Computed values

According to r2SCAN+rVV10, MoF6 adsorbed on a full inhibitor layer of ethanol (bound by EtOH + OH* → C2H5O* + H2O; 5.4 per nm²) on a-Al2O3 with an OH site density of 7.2 sites/nm² (A = 1.11 nm² per cell) (remark: one patch of a glass that a learned potential made; the adsorbed precursor has a lower state, perhaps behind a barrier; the slab has a lower form) has a shortest adsorbate–surface F–H distance (F of the adsorbate, H of the surface) of 1.66 Å, a d_min(Mo_molecule–O_inhibitor) of 2.11 Å, a precursor Mo height above the top non-hydrogen atom of the undisturbed layer of -1.6 Å and a total Bader charge of the adsorbed molecule of -0.35 e. According to r2SCAN+rVV10, MoF6 adsorbed on methylated amorphous SiO2 (a model of SiOCH), with 2.8 Si-CH3 and 1.4 OH per nm² (1.45 nm² cell) (remark: one patch of a glass that a learned potential made; the slab may have a lower form) has a shortest adsorbate–surface F–H distance (F of the adsorbate, H of the surface) of 2.24 Å and a total Bader charge of the adsorbed molecule of -0.05 e.